Computed values

1. N(CH3)2* dissociation to CH3NCH2* and H* on the Co/Si-terminated CoSi(100) surface with 12.8 preadsorbed Si atoms per nm², supercell area of 1.17 nm²: harmonic transition-state theory on optB88-vdW//rev-vdW-DF2 (remark: the same calculation in rev-vdW-DF2 missed its lab check on clean surfaces' barriers; the surface itself rearranges; the barrier may be too high, as the path starts above the reactants' lowest state) log10 of the backward rate constant in s⁻¹ (300 °C, per site at unit coverages) 1.1
2. the reactant complex of the gas-phase oxidative addition NiCl2 + H2S → NiH(SH)Cl2, triplet: ωB97M-V//ωB97X-D3(BJ) (remark: not checked against measurements) enthalpy at 298 K relative to the separated reactants -69.4 kJ/mol
3. BN (P63/mmc), layered hexagonal structure, in tension along [2-1-10], other stresses relaxed: r²SCAN+rVV10 volume change (at 1% tensile strain) 0.8 %, volume change (at 2.5% tensile strain) 1.9 %, volume change (at 5% tensile strain) 3.6 %, volume change (at 7.5% tensile strain) 6.0 %, volume change (at 10% tensile strain) 7.8 %, volume change (at 12.5% tensile strain) 9.2 %
4. disilicon dinitride oxide (Cmc21, orthorhombic), O_N, spin state with total moment 0 μB for defect charge -1 and 1 μB for defect charge -2, metastable form of the defect at charge -2: HSE06 (remark: one charge is never the lowest (negative U); one charge would lose its carrier to a band; from an extrapolated curve; such values missed their lab check) relaxation energy (charge -2, from the geometry of charge -1) 1.31 eV, Huang Rhys factor (charge -2, from the geometry of charge -1) 38
5. Zn_i in amorphous GeO2, charge +2 e, most stable site in each amorphous cell, cell-averaged: r²SCAN (remark: this method missed its lab check; a learned potential made the glass) distance from Zn to its nearest atom 1.96 Å
6. fourth transition state in the aqueous cleavage of the Si-N bond of Si(NHSiH3)F2-NHSiH3 (a cluster model of silicon nitride) by HF2⁻ with NH4⁺, 3 further explicit waters, etchant at 1 mol/L, its parts already together, associative path; at this point: Si-N breaks: ωB97M-V/SMD//B3LYP-D4 Si-N Wiberg bond order (bond to the leaving group) 0.08, intrinsic atomic orbital charge on the central Si 1.97 e, intrinsic atomic orbital charge on the leaving N -1.00 e
7. amorphous In-Ga-Zn oxide (In:Ga:Zn = 1:4:1), Ga atom (bonded to 6 O; 3.65 Å from the defect) at interstitial H (charge +1; as a hydroxyl; nearest metals Ga at 2.5 Å, Ga at 2.5 Å, Ga at 2.8 Å, Ga at 2.8 Å and In at 3.0 Å): HSE06 on r²SCAN geometries (remark: such values missed their lab check; a learned potential made the glass; the sign means little, as η is near 1) quadrupole coupling C_Q of ⁷¹Ga -23.9 MHz
8. amorphous Ga-Zn oxide (Ga:Zn = 1:5), O atom (bonded to 1 Ga and 2 Zn; to 1 Ga and 3 Zn without the defect; 2.91 Å from the defect) at an O vacancy (charge +2; the missing O was bonded to 4 Zn; nearest metals Zn at 1.9 Å, Zn at 2.0 Å, Zn at 2.3 Å, Zn at 2.4 Å and Ga at 2.9 Å): r²SCAN (remark: not checked against measurements; a learned potential made the glass; without the cell's charged background, about 0.2 eV higher per unit of positive charge; with the core hole its sign may differ) initial-state O 1s binding-energy shift (relative to its element's mean in the defect-free film) -0.13 eV, initial-state O 1s binding-energy shift (relative to the same atom without the defect) -0.59 eV